Crystal & Symmetry & Functional & Result & measured \\
\hline
K$_{2}$CdO$_{2}$ & I4/mmm, #139 & DFT (r2SCAN) & density 3.49 g/cm³; energy above competing phases 54 meV/atom; cohesive energy 2.93 eV/atom & - \\
AcCBr & C2/m & r2SCAN+D4 & density 6.46 g/cm³; states at Fermi level 0.36 per eV per atom & - \\
Mg$_{6}$Rh$_{4}$Pt$_{2}$Al & I4/mmm, #139 & DFT (r2SCAN) & density 8.23 g/cm³; energy above competing phases 22 meV/atom; cohesive energy 4.34 eV/atom; states at Fermi level 0.25 per eV per atom & - \\
copper aluminum ditelluride (CuAlTe$_{2}$) & P$\bar{4}$2m, #111 & r2SCAN+D4 & density 5.54 g/cm³ & CuAlTe2 (chalcopyrite, I-42d): density 5.5 g/cm³ \\